crystal	space group	case	theory	total spin moment m_s of the cell [μB]	maximum site-projected spin moment [μB]
Sc2S3	-	point defect Bi(S) (3-fold site) in a sheet, 1 in 21	r2SCAN	1	0.364
rhombohedral Cs2NaGaF6	R-3m	point defect Hg(Na), 1 in 4	r2SCAN+D4	1	0.351